First-principles data

According to rev-vdW-DF2, an ordered monolayer of the carboxylic acid C11H5F17O2 (R-COOH → RCOO* + ½ H2, R = 1H,1H,2H,2H-perfluorodecyl) on (111) face of bare silver (2.32 molecules per nm², 1 per cell) has a number of gauche bonds in the tails of 1 per cell, a mean number of bonds to the surface of 2 per molecule and a mean bond length from the molecule's O to the surface's Ag of 2.29 Å.

According to DFT (r2SCAN), a germanium substitutional on cadmium in zinc-blende CdTe (charge +2) (remark: such values missed their lab check, which had only other elements) has an initial-state Te 3d binding-energy shift from the perfect crystal (mean over 4 atoms 2.7 Å from the defect's centre) of 1.22 eV and an initial-state Cd 3d binding-energy shift from the perfect crystal (mean over 11 atoms 4.7 Å from the defect's centre) of 0.58 eV.

According to r²SCAN+rVV10//rev-vdW-DF2, the reaction Ru(dmbd)(CO)3* → Ru(CO)3* + dmbd* on Al-terminated RuAl(100) precovered with 14.9 Al per nm² (1.61 nm² cell, dmbd: 2,3-dimethylbutadiene) (remark: the same calculation in rev-vdW-DF2 missed its lab check on clean surfaces' barriers; the surface itself rearranges; an adsorbed state may be short-lived; the barrier may be far too high, as the path may not begin at the reactant's lowest pose; the layer is metastable; only an estimate, as no saddle converged; further bonds break past the saddle) has an activation barrier from the adsorbed reactant of 1.62 eV.

At the r²SCAN on HSE06 geometries level, a tantalum substitutional on hafnium paired with a scandium substitutional on hafnium in ZrHfO4 in Pc, #7 (polar orthorhombic phase, Hf and Zr in alternate (001) planes, charge -1, spin 1/2, about C1 symmetry, nucleus: O with 1 Ta at 2.05 Å, 1 Zr at 2.13 Å and 1 Hf at 2.15 Å, 2.05 Å from the atom with the most spin) (remark: in a test radical the isotropic part was over 25% off the all-electron value) shows an isotropic ¹⁷O hyperfine coupling a of 0.10 MHz and an axial ¹⁷O hyperfine coupling b (A∥ = a + 2b) of -2.95 MHz.

At the r²SCAN+rVV10 level, the reaction AsH2* + H* → AsH* + H2(g) (elimination from an adsorbed fragment; the group's H leaves with the other site's H) at the two atoms of one dimer (Ge-AsH2 and Ge-H) on otherwise H-terminated Ge(001)-(2×1) (2.56 nm² cell) (remark: the path's product lies well above the lowest) shows a zero-point correction to the reaction energy (to the separated products) of -0.16 eV.

According to rev-vdW-DF2, the reaction Ir(cod)(Cp)* → Ir(Cp)* + cod* on Ir(111) precovered with 5.6 NH per nm² (1.61 nm² cell, cod: 1,5-cyclooctadiene) (remark: this method missed its lab check on clean surfaces' barriers; the layer has a lower arrangement that the search missed; the search may have missed a lower arrangement of the layer; DFT didn't follow the whole path) has an activation barrier from the adsorbed reactant of 2.23 eV and an energy of the transition state relative to the gas-phase reactant of 1.20 eV.

According to LAK on r²SCAN geometries, an In atom (neighbours O at 2.05, 2.10, 2.14, 2.40 and 2.49 Å; nearest metal Ga at 3.15 Å; 2.13 Å from the defect) at an O vacancy holding one H (charge 0; as H on metal; the missing O was bonded to 2 In and 2 Ga; nearest metals Ga at 2.0 Å, In at 2.1 Å, Ga at 2.2 Å, In at 2.2 Å and Zn at 3.4 Å) in amorphous In-Ga-Zn oxide (In:Ga:Zn = 2:3:1) (remark: a learned potential made the glass; it may ionize in a larger cell; this form is never the stable one in HSE06) has a net s spin on the atom (in its PAW sphere) of 0.021 electrons, a net p spin on the atom (in its PAW sphere) of 0.008 electrons and a net d spin on the atom (in its PAW sphere) of 0.003 electrons.

At the r²SCAN+rVV10 level, a Cl atom (bonded to Hf; Cl-Hf 2.33 Å) of intact adsorbed HfCl4 on bare 4H-SiC(11-20) (coverage 0.93 per nm²) shows a height above the adsorbate-free surface's top heavy atom of 3.7 Å.

According to PBEsol on HSE06 geometries, an oxygen substitutional on nitrogen paired with an iron substitutional on gallium in wurtzite GaN (charge +1, spin 5/2, about Cs symmetry, nucleus: Ga with 4 N at 1.94 to 1.96 Å, 3.17 Å from the atom with the most spin, mean of 2 alike) (remark: the isotropic part lacks core polarization) has an isotropic ⁶⁹Ga hyperfine coupling a of 8.19 MHz and an axial ⁶⁹Ga hyperfine coupling b (A∥ = a + 2b) of 1.39 MHz.

According to HSE06-D3(BJ)//r²SCAN+rVV10, the reaction O-H* + GeF4 → O-GeF3* + HF (first ligand exchange) on hydroxylated α-Al2O3(0001), with 15.3 bridging OH per nm² (1.37 nm² cell) has a calculated gap of the thin slab with its surface states (before the step) of 5.66 eV, a highest occupied level of the slab (before the step, relative to vacuum) of -6.32 eV, a lowest unoccupied level of the slab (before the step, relative to vacuum) of -0.67 eV, a calculated gap of the thin slab with its surface states (after the step, with any gaseous product gone) of 5.65 eV, a highest occupied level of the slab (after the step, with any gaseous product gone, relative to vacuum) of -7.20 eV and a lowest unoccupied level of the slab (after the step, with any gaseous product gone, relative to vacuum) of -1.55 eV.

According to harmonic transition-state theory on r²SCAN+rVV10//rev-vdW-DF2, the reaction SiF3N(CH3)2* → N(CH3)2* + SiF3* on Co/Si-terminated CoSi2(110) (remark: the same calculation in rev-vdW-DF2 missed its lab check on barriers; a lower path, on which other bonds change too, may exist) has a log10 of the forward rate constant in s⁻¹ (200 °C) of 5.1, a log10 of the forward rate constant in s⁻¹ (300 °C) of 6.3, a log10 of the forward rate constant in s⁻¹ (400 °C) of 7.2, a log10 of the backward rate constant in s⁻¹ (300 °C, per site at unit coverages) of -1.9 and a log10 of the reaction probability per collision from the gas (300 °C) of -5.5.

At the rev-vdW-DF2 level, the band of the C-C stretch of CH bonded to two C (mixed with the bend of CH bonded to two C and Co; the 4th highest in wavenumber of 4 such; one mode per cell) at the reacting site after the step aniline → NHPh* + H* (aniline dissociates at a bond to H) on clean (0001) surface of cobalt (0.8 nm² cell) (remark: not checked against measurements; the product may have lower forms) shows an infrared intensity (per cell, field normal to the surface) of 1.5 km/mol.

At the DFT (r2SCAN) level, a cadmium substitutional on zirconium in baddeleyite (ZrO2) (net spin 0 μB at charge 0 and 1 μB at charge -1) (remark: one charge is never the lowest (negative U); one vibration describes it poorly; such values missed their lab check) shows an effective phonon energy (charge 0, along the 0/-1 configuration coordinate) of 77 meV and an effective phonon energy (charge -1, along the 0/-1 configuration coordinate) of 25 meV.

At the ωB97M-V/SMD//B3LYP-D4 level, the third intermediate in the aqueous cleavage of the Si-O bond of SiF3-OAl(OH)3⁻ (a cluster model of a silicate of Al) by HF with H3O⁺ (3 further explicit waters, etchant at 1 mol/L, its parts already together, associative path; at this point: adduct) shows a Si-O Wiberg bond order (bond to the leaving group) of 0.48, an intrinsic atomic orbital charge on the central Si of 1.99 e and an intrinsic atomic orbital charge on the leaving O of -0.85 e.

According to DFT-PBEsol, the band of the up-and-down vibration of H bonded to three Mo (mixed with the in-plane vibration of H bonded to three Mo; 2 modes per cell) at the reacting site after the step H2 → H* + H* (H2 dissociates at a bond to H) on Mo(110) with a (2×1) half-layer of O in threefold hollows (1.1 nm² cell) (remark: not checked against measurements; the product may have lower forms) has an infrared intensity (per cell, field normal to the surface) of 1.6 km/mol.

According to ωB97M-V/C-PCM//B3LYP-D4, the aqueous cleavage of the Si-O bond of Si(OH)3-OSi(OH)3 (a cluster model of SiO2) by HF (4 further explicit waters, etchant at 1 mol/L, an alternative to the lowest path found, associative path) (remark: this method missed its lab check) has a Gibbs energy barrier at 25 °C (largest rise from the reactants or any minimum reached first) of 73.4 kJ/mol.